Computed values

Task: estimate the HSE06 result for Rb2 Sn1 Te4 Zn1 (C2/c).
Answer: theoretical least direct gap 1.36 eV and theoretical band gap with spin-orbit coupling 1.18 eV

Task: estimate the r2SCAN+rVV10 result for As3 Cd3 Cs1 Ge1 Hg3 Se12 (R3) (temperature: 300).
Answer: lattice thermal conductivity along c at 300 K by the Boltzmann equation in r2SCAN 0.55 W/(m K)

Task: estimate the r2SCAN, static, by perturbation theory result for P2 S1 Si2 (Cmc2$_{1}$).
Answer: largest static d for like polarisations 80.81 pm/V and powder-averaged static d 35.59 pm/V

Task: estimate the DD-r2SCANH with spin-orbit coupling result for Ag1 Br6 Cu1 Hg1 Zn1 (C2).
Answer: theoretical band gap 2.56 eV

Q: What does r2SCAN give for the (010) surface of ZnMnS2 (Pna21)?
A: The surface energy is 0.55 J/m2.

Q: What does phonons at Γ and the response to a field (r2SCAN+rVV10) give for Au3 Bi4 Y3 (I-43d) (temperature: 300, bands: hse06, carriers: holes, doping: 19)?
A: The static permittivity, as AMSET was given it is 37.7 and the polar phonon's effective energy is 14 meV.

Task: estimate the HSE06 result for B12 Ba1 N8 O8 Sr1 (C2).
Answer: formation energy -2.00 eV/atom

Q: What does HSE06 give for As6 O12 W1 (R-3)?
A: The theoretical band gap is 3.01 eV.

Q: What does r2SCAN+U give for Ba1 F7 Mo1 Zn1 (P2$_{1}$/c)?
A: The free path beyond which half of the heat is carried at 300 K by the Boltzmann equation in r2SCAN+U is 14.9 nm and the share of the heat-carrying phonons' scattering that is by four-phonon collisions at 300 K by the Boltzmann equation in r2SCAN+U is 9.9 %.

Task: estimate the r2SCAN result for F1 O7 Zr4 (P-43m).
Answer: formation energy -3.56 eV/atom

Q: What does HSE06 give for Ga5 P1 Sb4 (I-4)?
A: The theoretical band gap is 1.06 eV.

Task: estimate the HSE06 with spin-orbit coupling where it matters, at 300 K result for BeSnP2 (P-4m2).
Answer: density-of-states mass of the electrons in HSE06 0.28 mₑ

Task: estimate the HSE06 result for ScPSe4 (C2/m).
Answer: magnetic moment 0.00 μB/atom

Task: estimate the r2SCAN+U result for BiVO4 (Pbcn).
Answer: magnetic moment 0.00 μB/atom

Task: estimate the r2SCAN result for m-LaVO$_{4}$.
Answer: shear modulus 42 GPa and Young's modulus 112 GPa

Q: What does r2SCAN+rVV10 give for As1 Ru1 Sb1 (P2$_{1}$/c)?
A: The magnetic moment is 0.00 μB/atom.

Q: What does r2SCAN give for K5 O1 (Cmcm)?
A: The theoretical band gap is 0.00 eV.

Q: What does r2SCAN give for Ge1 Pa1 Tc1 (Pnma)?
A: The bulk modulus is 149 GPa.

Task: estimate the AMSET without the carriers' screening of phonons (r2SCAN's bands fitted to HSE06's, with spin-orbit coupling) result for Bi2 Nb3 Te5 (I-43m) (temperature: 600, bands: hse06, carriers: holes, doping: 19).
Answer: Seebeck coefficient with 10¹⁹ holes per cm³ at 600 K by AMSET 458 μV/K, peak power factor with holes at 600 K by AMSET 86.4 μW/(cm K²), peak power factor with holes at 600 K by AMSET along the best axis 86.4 μW/(cm K²), ratio of the best axis's peak power factor with holes at 600 K by AMSET to the worst axis's at that doping 1.0 and peak figure of merit with holes at 600 K for an assumed lattice 2.15

Task: estimate the r2SCAN result for Gd2 O9 W2 (P2$_{1}$/c) (remark: the magnetic order is undecided).
Answer: largest atomic moment 6.87 μB, magnetisation 0.00 T and lead of parallel spins over the best other order -1 meV per magnetic atom

Q: What does r2SCAN give for HgTaO3 (P-4c2)?
A: The volume is 15.1 Å³/atom.

Q: What does r2SCAN+U give for the (001) facet of Bi1 Na2 Ni2 O12 V3 (I4$_{1}$/acd) (remark: may be polar)?
A: The surface energy is 1.11 J/m2.

Task: estimate the r2SCAN result for Cs5GeBi2As (Pnma) (temperature: 300).
Answer: lattice thermal conductivity along c at 300 K by the Boltzmann equation in r2SCAN 0.20 W/(m K)

Task: estimate the r2SCAN result for Ge1 Si2 Sn1 (Pna2$_{1}$).
Answer: formation energy 0.07 eV/atom